Mo(CO)6 adsorbed on chlorinated rutile TiO2(110), with 2.6 terminal Cl and 2.6 bridging Cl per nm², coverage 0.87 per nm², intact by r2SCAN+rVV10 → adsorbate net charge from Bader analysis 0.02 e, ΔE_vac on adsorption -0.53 eV
SiH(NMe2)3 adsorbed on bare bixbyite In2O3(111), coverage 0.56 × 10¹⁴ cm⁻², molecular state by r2SCAN+rVV10 (remark: at best metastable, as a reacted form is lower in r2SCAN+rVV10) → adsorbate net charge from Bader analysis 0.15 e, ΔE_vac on adsorption -1.12 eV
NH₂NH on EtCp-precovered Ru(10-15) (1.8 EtCp/nm²), simulation cell of 1.69 nm² in the surface plane by rev-vdW-DF2 → q_ads (Bader) -0.33 e, adsorption-induced work function shift Δφ -0.28 eV, upper end of the adsorbate's harmonic vibrational spectrum 3347 1/cm
HCl on Si-precovered (5.9 nm⁻²), Si-terminated TaSi₂(10-12), simulation cell of 1.53 nm² in the surface plane by rev-vdW-DF2 (remark: the search may have missed a lower arrangement of the layer) → q_ads (Bader) -0.07 e, adsorption-induced work function shift Δφ 0.15 eV, upper end of the adsorbate's harmonic vibrational spectrum 2567 1/cm
atomic F adsorbed on Si-terminated PtSi(011) (axes b < a < c) precovered with 5.7 F per nm², 1.58 nm² cell by rev-vdW-DF2 (remark: the surface itself rearranges; the layer rearranges into a lower form than its reference) → q_ads (Bader) -0.84 e, adsorption-induced work function shift Δφ 0.04 eV, upper end of the adsorbate's harmonic vibrational spectrum 676 1/cm
CH₃O(ads) on PF₃-precovered Mo(110) with a PF₃ areal density of 3.6 × 10^14 cm⁻², simulation cell of 1.12 nm² in the surface plane by rev-vdW-DF2 → q_ads (Bader) -0.54 e, adsorption-induced work function shift Δφ -0.13 eV, upper end of the adsorbate's harmonic vibrational spectrum 3059 1/cm
Ni(Me-amd)2 adsorbed on Al/Ni-terminated NiAl(110) precovered with 2.4 Me-amd per nm², 1.64 nm² cell, Me-amd: N,N'-dimethylacetamidinate by rev-vdW-DF2 (remark: an adsorbed state may be short-lived) → q_ads (Bader) -1.90 e, adsorption-induced work function shift Δφ -0.32 eV, upper end of the adsorbate's harmonic vibrational spectrum 3059 1/cm
SiH3(NiPr2) adsorbed on Si(110), with one H on each top Si atom, coverage 0.80 per nm², intact by r2SCAN+rVV10 → adsorbate net charge from Bader analysis 0.00 e, ΔE_vac on adsorption -0.22 eV
PH3 adsorbed on hydroxylated α-Al2O3(1-102), with 4.1 terminal OH and 4.1 bridging OH per nm², coverage 0.82 per nm², intact by r2SCAN+rVV10 → adsorbate net charge from Bader analysis 0.02 e, ΔE_vac on adsorption -0.35 eV
N₂H₄ on the clean TiN(111) surface, Ti-terminated, coverage 1.08 × 10¹⁴ cm⁻², molecular state by r2SCAN+rVV10 (remark: the slab's magnetism is unchecked; the slab's magnetism is probably much exaggerated; at best metastable, as a reacted form is lower in r2SCAN+rVV10) → adsorbate net charge from Bader analysis -0.20 e, ΔWF on adsorption -1.08 eV, adsorbate spin magnetic moment from Hirshfeld partitioning (absolute value) 0.04 μ_B
SiCl4 adsorbed on Ni/Si-terminated NiSi(111) precovered with 1.9 Me-amd per nm², 1.54 nm² cell, Me-amd: N,N'-dimethylacetamidinate by rev-vdW-DF2 (remark: the search may have missed a lower arrangement of the layer) → q_ads (Bader) -0.05 e, adsorption-induced work function shift Δφ 0.16 eV, upper end of the adsorbate's harmonic vibrational spectrum 590 1/cm
Al(dmap)(CH3) adsorbed on Al/Cu-terminated θ-CuAl2(101), dmap: 1-dimethylamino-2-propoxide by rev-vdW-DF2 → q_ads (Bader) 0.36 e, ΔΦ upon adsorption (1 adsorbate per 1.41 nm²) -1.44 eV, upper end of the adsorbate's harmonic vibrational spectrum 3054 1/cm
AlH adsorbed on Al/Cu-terminated η2-CuAl (001) (b < c < a axis convention) by rev-vdW-DF2 → q_ads (Bader) -0.29 e, ΔΦ upon adsorption (1 adsorbate per 1.23 nm²) 0.17 eV, upper end of the adsorbate's harmonic vibrational spectrum 1207 1/cm
O₃ adsorbed on Cl-precovered Ir(111) with 7.8 Cl atoms per nm², simulation cell of 1.03 nm² in the surface plane by rev-vdW-DF2 (remark: an adsorbed state may be short-lived; only a state on top of the layer, and a chemisorbed one may have been missed; it may split as it lands; the search may have missed a lower arrangement of the layer) → q_ads (Bader) -0.14 e, adsorption-induced work function shift Δφ 0.14 eV, upper end of the adsorbate's harmonic vibrational spectrum 1097 1/cm
CH₂OH on EtCp-precovered Rh(111) (1.9 EtCp/nm²), simulation cell of 1.57 nm² in the surface plane by rev-vdW-DF2 → q_ads (Bader) -0.16 e, adsorption-induced work function shift Δφ -0.03 eV, upper end of the adsorbate's harmonic vibrational spectrum 3413 1/cm
SiH3CH3 adsorbed on Si-terminated NbSi2(10-12) precovered with 5.2 I per nm², 1.53 nm² cell by rev-vdW-DF2 (remark: the surface itself rearranges; an adsorbed state may be short-lived) → q_ads (Bader) -0.03 e, adsorption-induced work function shift Δφ -0.07 eV, upper end of the adsorbate's harmonic vibrational spectrum 3018 1/cm
SiMe3Cl adsorbed on Ge(111), with one Cl on each top Ge atom, coverage 0.80 per nm², intact by r2SCAN+rVV10 → adsorbate net charge from Bader analysis 0.01 e, ΔE_vac on adsorption -0.23 eV
Ta adatom on Al-terminated Al₃Ta(110) at an Al precoverage of 6.5 nm⁻², simulation cell of 1.4 nm² in the surface plane by rev-vdW-DF2 (remark: an adsorbed state may be short-lived) → q_ads (Bader) -0.37 e, adsorption-induced work function shift Δφ -0.11 eV, upper end of the adsorbate's harmonic vibrational spectrum 151 1/cm
atomic H adsorbed on Al-terminated RuAl(100) precovered with 13.6 H per nm², simulation cell of 1.61 nm² in the surface plane by rev-vdW-DF2 → q_ads (Bader) -0.68 e, adsorption-induced work function shift Δφ 0.24 eV, upper end of the adsorbate's harmonic vibrational spectrum 1836 1/cm
SiHI₂* on Co–Si-terminated CoSi(100) with 1.9 preadsorbed Cp groups per nm², simulation cell of 1.56 nm² in the surface plane by rev-vdW-DF2 → q_ads (Bader) -0.14 e, adsorption-induced work function shift Δφ 0.17 eV, upper end of the adsorbate's harmonic vibrational spectrum 1703 1/cm
RhCl₃ adsorbed on the Rh-precovered (15.8 nm⁻²), Al/Rh-terminated (110) surface of RhAl, simulation cell of 1.01 nm² in the surface plane by rev-vdW-DF2 (remark: the surface itself rearranges; it may split as it lands) → q_ads (Bader) -0.73 e, adsorption-induced work function shift Δφ 0.10 eV, upper end of the adsorbate's harmonic vibrational spectrum 294 1/cm
Al(CH₃)₂Cl on Al/Sc-terminated Al₃Sc(111) in the presence of preadsorbed iodine (5.2 × 10¹⁴ atoms/cm²), simulation cell of 1.16 nm² in the surface plane by rev-vdW-DF2 (remark: the layer rearranges into a higher form than its reference, and a lower one may exist) → q_ads (Bader) -0.05 e, adsorption-induced work function shift Δφ -0.01 eV, upper end of the adsorbate's harmonic vibrational spectrum 3018 1/cm
adsorbed cyclic C(CH₂CH₃)(SiCl₂)CHCHCHCH on the CoSi₂(110) surface exposing both Co and Si by rev-vdW-DF2 → q_ads (Bader) -0.72 e, ΔΦ upon adsorption (1 adsorbate per 1.62 nm²) -0.28 eV, upper end of the adsorbate's harmonic vibrational spectrum 3100 1/cm
SiH3 adsorbed on Si-terminated C54-TiSi2(111) precovered with 5.9 I per nm², 1.36 nm² cell by rev-vdW-DF2 (remark: the surface itself rearranges; the layer has a lower arrangement that the search missed) → q_ads (Bader) -0.41 e, adsorption-induced work function shift Δφ 0.02 eV, upper end of the adsorbate's harmonic vibrational spectrum 2096 1/cm
WF₆ on an otherwise clean Nb(110) surface, coverage 0.81 × 10¹⁴ cm⁻², molecular state by r2SCAN+rVV10 (remark: partly dissociated, with a bond stretched by over 18%; at best metastable, as a reacted form is lower in r2SCAN+rVV10) → adsorbate net charge from Bader analysis -1.92 e, ΔWF on adsorption 0.58 eV
Si2H6 adsorbed on Si-terminated tetragonal WSi2(112) precovered with 6.4 Br per nm², 1.24 nm² cell by rev-vdW-DF2 (remark: the surface itself rearranges; the layer has a lower arrangement that the search missed) → q_ads (Bader) 0.00 e, adsorption-induced work function shift Δφ -0.01 eV, upper end of the adsorbate's harmonic vibrational spectrum 2162 1/cm
SiCl2OCH3 adsorbed on Si-terminated HfSi(210) (axes b < c < a) by rev-vdW-DF2 → q_ads (Bader) -0.79 e, ΔΦ upon adsorption (1 adsorbate per 1.07 nm²) 0.09 eV, upper end of the adsorbate's harmonic vibrational spectrum 3047 1/cm
SiHI2 adsorbed on Si-terminated IrSi(011) (axes b < a < c) precovered with 8.9 Cl per nm², 1.57 nm² cell by rev-vdW-DF2 → q_ads (Bader) 0.96 e, adsorption-induced work function shift Δφ -0.43 eV, upper end of the adsorbate's harmonic vibrational spectrum 1913 1/cm
CH3 adsorbed on Ru/Si-terminated CsCl-type RuSi(110) precovered with 3.1 PF3 per nm², simulation cell of 0.97 nm² in the surface plane by rev-vdW-DF2 → q_ads (Bader) -0.20 e, adsorption-induced work function shift Δφ -0.04 eV, upper end of the adsorbate's harmonic vibrational spectrum 3077 1/cm
Ta(NtBu)(NEt2)3 adsorbed on Si0.5Ge0.5(100)-(2×1), with one Cl on each dimer atom, coverage 0.41 per nm², intact by r2SCAN+rVV10 (remark: the gap nearly closes, so it's sensitive to the cell and method; one random arrangement of the alloy) → adsorbate net charge from Bader analysis 0.03 e, ΔE_vac on adsorption -0.14 eV
SiI₃ on nickel-terminated δ-Ni₂Si(100) (axes b < a < c) with a pre-existing silicon coverage of 13.4 atoms per nm², simulation cell of 1.05 nm² in the surface plane by rev-vdW-DF2 (remark: the surface itself rearranges) → q_ads (Bader) -0.22 e, adsorption-induced work function shift Δφ -0.12 eV, upper end of the adsorbate's harmonic vibrational spectrum 372 1/cm
HfHCp(NH) adsorbed on Hf/N-terminated HfN(100) by rev-vdW-DF2 → q_ads (Bader) -0.57 e, ΔΦ upon adsorption (1 adsorbate per 1.03 nm²) 0.16 eV, upper end of the adsorbate's harmonic vibrational spectrum 3441 1/cm